According to r2SCAN+rVV10//rev-vdW-DF2, the reaction Ni(tmeda)Cl2* + AlI3* → Ni(tmeda)Cl* + AlClI3* on Al-terminated Ni2Al3(10-11) (tmeda: tetramethylethylenediamine) (remark: the same calculation in rev-vdW-DF2 missed its lab check; further bonds break past the saddle) has an activation energy E<sub>a</sub> (reference: reactants adsorbed separately) of 0.39 eV. According to RPBE//rev-vdW-DF2, the elementary step cyclo[CCH<sub>2</sub>CHCHCCHCHCH]* + O* -> cyclo[CCHCHCHCCHCHCH]* + OH* on the Rh(100) surface has an activation energy E<sub>a</sub> (reference: reactants adsorbed separately) of 0.86 eV. At the r2SCAN+rVV10//rev-vdW-DF2 level, the reaction BH3* + I* → BH2* + HI* on Mo(321) precovered with 6.3 I per nm² (1.11 nm² cell) (remark: the same calculation in rev-vdW-DF2 missed its lab check on clean surfaces' barriers; the barrier may be too high, as the path starts above the reactants' lowest state; the layer rearranges into a higher form than its reference, and a lower one may exist) shows an activation energy E<sub>a</sub> (reference: reactants adsorbed separately) of 2.43 eV and a transition-state destabilization relative to the clean surface, both energies referenced to the gas (positive = less stable) of 1.31 eV. At the RPBE//rev-vdW-DF2 level, the reaction Ru(Me-amd)2(CO)2* + H* → Ru(Me-amd)(CO)2* + HMe-amd* on Ru(0001) precovered with 5.0 H per nm² (1.59 nm² cell, HMe-amd: N,N'-dimethylacetamidine, Me-amd: N,N'-dimethylacetamidinate) (remark: the barrier may be far too high, as the path may not begin at the reactant's lowest pose; the saddle has no imaginary mode on a rigid slab; the search may have missed a lower arrangement of the layer; the barrier may be too low, as DFT didn't follow the whole path; DFT didn't follow the whole path) shows an activation energy E<sub>a</sub> (reference: reactants adsorbed separately) of 0.93 eV.